First-principles data

Bi in place of Si at the interface of TiSi(101) on Si(001), 1.69×10¹⁴ per cm² by r2SCAN (remark: a nearly equal site gives another shift; an idealized interface; this method failed its lab check) → electron barrier height 0.13 eV, Schottky barrier height to p-type material, φBp 0.65 eV
MgAu/6H-SiC(000-1) Schottky junction by r²SCAN with HSE06 band edges (remark: this method failed its lab check) → n-type Schottky barrier 2.20 eV, p-type Schottky barrier 0.71 eV
Pm-3m FeNi3(110) on P-4m2 InGaAs2(112) [zincblende (110)] by r²SCAN+rVV10 with HSE06 band edges (remark: this method failed a lab check: a barrier's change between two metals on one substrate) → n-type Schottky barrier -0.02 eV, p-type Schottky barrier 0.58 eV
Cmcm TiSi2(001) on I-42d CuAlSe2(101) by r²SCAN+rVV10 with HSE06 band edges (remark: this method failed a lab check: a barrier's change between two metals on one substrate) → n-type Schottky barrier 1.12 eV, p-type Schottky barrier 1.19 eV
HfGa₂/3C-SiC(001) Schottky junction by r²SCAN with HSE06 band edges (remark: this method failed its lab check) → n-type Schottky barrier 0.50 eV, p-type Schottky barrier 1.73 eV
PtSn/ZnO(10-10) Schottky junction by r²SCAN with HSE06 band edges (remark: this method failed its lab check) → n-type Schottky barrier 0.22 eV, p-type Schottky barrier 2.28 eV
monolayer ZrS2 on Mg(10-10) by r²SCAN+rVV10 with HSE06 band edges (remark: this method failed a lab check: a barrier's change between two contacts, against spectra) → n-type Schottky barrier 0.337 eV, p-type Schottky barrier 1.649 eV
Pd₂B/SiGe(110) Schottky junction by r²SCAN with HSE06 band edges (remark: this method failed its lab check) → n-type Schottky barrier 0.73 eV, p-type Schottky barrier 0.30 eV
NbPd3 on 6H-SiC(0001) by r²SCAN with HSE06 band edges (remark: this method failed its lab check) → n-type Schottky barrier 1.56 eV, p-type Schottky barrier 1.35 eV
monolayer MoTe2 on Rh(110) by r²SCAN+rVV10 with HSE06 band edges (remark: this method failed a lab check: a barrier's change between two contacts, against spectra) → n-type Schottky barrier 0.758 eV, p-type Schottky barrier 0.618 eV
TaSi2 on Si(001), with segregated Mg by r²SCAN with HSE06 band edges (remark: this method failed its lab check) → n-type Schottky barrier 0.33 eV, p-type Schottky barrier 0.79 eV
Mo₃Si/Ga₂AsP(110) Schottky junction by r²SCAN with HSE06 band edges (remark: this method failed a lab check: a barrier's change between two contacts on one III–V crystal; this method failed a lab check: a barrier's change between two nitrides or other such compounds on Si or Ge) → n-type Schottky barrier 0.84 eV, p-type Schottky barrier 0.97 eV
Mg/3C-SiC(001) Schottky junction by r²SCAN with HSE06 band edges (remark: this method failed its lab check) → n-type Schottky barrier 0.49 eV, p-type Schottky barrier 1.73 eV; vs experiment: Mg on SiC (6H): Schottky barrier for electrons = 0.33 eV (n-type, C-face, I-V)
ZrW₂/GaN(000-1) Schottky junction by r²SCAN with HSE06 band edges (remark: this method failed its lab check) → n-type Schottky barrier 1.15 eV, p-type Schottky barrier 2.00 eV
orthorhombic BaPdS₂(110) with a cubic YH₂(111) overlayer by r²SCAN+rVV10 with HSE06 band edges (remark: this method failed a lab check: a barrier's change between two metals on one substrate) → n-type Schottky barrier -0.03 eV, p-type Schottky barrier 1.24 eV
HfPt₃/AlP(001) Schottky junction by r²SCAN with HSE06 band edges (remark: this method failed its lab check) → n-type Schottky barrier 0.76 eV, p-type Schottky barrier 1.50 eV